Computed values

crystal; symmetry; case; method; remark; result; experiment
TiIr; Cmmm; -; PBEsol; -; "polycrystalline transverse sound velocity 2.444 km/s; ΘD (elastic) 335.0 K"; -
Ba2La2O2S3; C2/m; -; r2SCAN+D3(BJ)-ATM; -; calculated Eg 2.65 eV; -
monoclinic SbTe2; C2/m; -; rVV10; -; average volume per atom 35.4 Å^3/atom; -
Ni2CuAl; Fmmm; -; SevenNet-0 (machine-learned potential); -; average volume per atom 11.5 Å^3/atom; -
rhombohedral SnZrCl6; R-3; -; SOGGA; -; formation energy from the elements -1.51 eV/atom; -
orthorhombic Al3NP2; Imm2; under 15 GPa pressure; r2SCAN; -; softest optical mode frequency at q = 0 (negative if unstable) 136.3 cm-1; -
Ta4W5; P-3m1; -; r2SCAN+SOC; -; DOS near EF (about ±0.2 eV) 0.644 states/eV per atom; -
ScLiSe2; P-3m1; -; r2SCAN; -; hole effective mass mh* harmonically averaged over directions 0.394 m_e; -
A15 Nb3Ge; Pm-3n; -1.5% uniaxial strain along [001]; r2SCAN; -; calculated Eg 0.00 eV; unstrained Nb3Ge (A15, Pm-3n): band gap = 0 eV (a metal, no gap)
cubic MnGa; P213; -; PBEsol; without LO-TO splitting; highest-frequency Γ mode without LO–TO splitting 297 cm-1; -
KNaCdTe2; I-4m2; -; WC; -; hole effective mass mh* harmonically averaged over directions 0.540 m_e; -
rhombohedral Ga2B2As3Sb; R3m; -; PBEsol; without LO-TO splitting; highest-frequency Γ mode without LO–TO splitting 639 cm-1; -
Mg4SSe3; Pm-3m; at 3 GPa; PBEsol; -; average volume per atom 18.7 Å^3/atom; -
Li2O; P42/mnm; +3% biaxial strain in the (001) plane; PBEsol; -; "E(ε) − E(0) 5.615 meV per atom; direction-averaged in-plane stress σip (positive for tension) 3.631 GPa"; -
orthorhombic TaWN2; Cmc21; -; PBEsol; without LO-TO splitting; highest-frequency Γ mode without LO–TO splitting 601 cm-1; -
orthorhombic Hf2TiRu3Fe3Sn3; Imm2; -; optB86b-vdW; -; calculated Eg 0.00 eV; -
orthorhombic Ga2BAs2Sb; Imm2; -; evGW@r2SCAN; -; calculated minimum direct band gap 2.004 eV; -
hexagonal Sc2GaC; P63/mmc; -; r2SCAN+SOC; -; average volume per atom 17.2 Å^3/atom; -
monoclinic CsAuTe3; C2/c; -; PBEsol; -; formation energy from the elements -0.40 eV/atom; -
trigonal GaIn3As4; P-3m1; -; HSE12s; -; DOS near EF (about ±0.2 eV) 0.308 states/eV per atom; -
orthorhombic GaAl2B2N5; Imm2; -; r2SCAN; doubtful; hole effective mass mh* harmonically averaged over directions 0.683 m_e; -
hexagonal Mo3WN4; P-6m2; [11-20] axis strained uniaxially by -0.8%; HSE06; -; average volume per atom 9.9 Å^3/atom; -
orthorhombic TaTiCo4Al4; Cmmm; -; LDA; doubtful: it includes the strain energy of another functional's geometry; mixing energy relative to TiCo2Al2 and TaCo2Al2 in the I4/mmm structure -6.419 meV per atom; -
In2SSe2; Imm2; -; r2SCAN; -; "density 4.803 g/cm³; average nearest-neighbor distance ⟨dNN⟩ 2.494 Å; cell length a 4.107 Å; cell length b 12.21 Å; unit-cell edge length c 5.783 Å; ⟨dNN⟩ (In site, 4-fold coordination) 2.581 Å"; -